TiZr2Si2 (P4/mbm) by r2SCAN => phonon-limited resistivity at 300 K 48.0 μΩ cm
Au5Cu3 (P4/mmm) by r2SCAN => phonon-limited resistivity at 300 K 3.6 μΩ cm
Mg2Pd3Sn2 (R3m, no. 160) by r2SCAN => phonon-limited resistivity at 300 K 12.6 μΩ cm
YCdSi (P-62m, no. 189), on the lattice of YAgSi by PBEsol => phonon-limited resistivity at 300 K 71.8 μΩ cm
IrPt2 (P-3m1, no. 164) by PBEsol => phonon-limited resistivity at 300 K 9.7 μΩ cm
Mg3Pt2ZnSi2 (P3m1) by r2SCAN => phonon-limited resistivity at 300 K 19.6 μΩ cm
Nb4TaMo3 (P4/mmm) by r2SCAN => phonon-limited resistivity at 300 K 9.6 μΩ cm
Si3C (Pmn21), -0.5% biaxial strain in the (100) plane by PBEsol (remark: doubtful) => phonon-limited resistivity at 300 K 88.7 μΩ cm
Ti4GaSi (I422, no. 97) by PBEsol => phonon-limited resistivity at 300 K 38.9 μΩ cm
AuSn2Sb (R-3m, no. 166) by r2SCAN => phonon-limited resistivity at 300 K 13.6 μΩ cm
CaScGe2 (Amm2, no. 38), on the lattice of YScGe2 by PBEsol => phonon-limited resistivity at 300 K 35.4 μΩ cm
SrAgZn2Ga (Imm2), on the lattice of SrMgZn2Ga by PBEsol => phonon-limited resistivity at 300 K 21.9 μΩ cm
ScAgAlSn (Pmmm) by PBEsol => phonon-limited resistivity at 300 K 11.2 μΩ cm
WV (Fd-3m, no. 227) by r2SCAN => phonon-limited resistivity at 300 K 8.9 μΩ cm
VMo2AlC2 (P63/mmc, no. 194) by PBEsol => phonon-limited resistivity at 300 K 28.3 μΩ cm
Sc3As2S (P-3m1) by PBEsol => phonon-limited resistivity at 300 K 19.9 μΩ cm
NiIr5 (P-6m2, no. 187) by r2SCAN => phonon-limited resistivity at 300 K 14.3 μΩ cm
TaVN2 (Pmma) by PBEsol => phonon-limited resistivity at 300 K 22.8 μΩ cm
Ti5Ru (P4/mmm, no. 123) by r2SCAN => phonon-limited resistivity at 300 K 57.2 μΩ cm
Nb5Cu (P4/mmm, no. 123) by PBEsol => phonon-limited resistivity at 300 K 23.8 μΩ cm
YZr3 (P-6m2, no. 187) by r2SCAN => phonon-limited resistivity at 300 K 94.8 μΩ cm
HfNbPd4 (Pmmm, no. 47), on the lattice of TaNbPd4 by PBEsol => phonon-limited resistivity at 300 K 14.5 μΩ cm
Hf3TiCN3 (P3m1, no. 156) by r2SCAN => phonon-limited resistivity at 300 K 29.7 μΩ cm
SrPd2Au4 (I4/mmm, no. 139) by r2SCAN => phonon-limited resistivity at 300 K 14.5 μΩ cm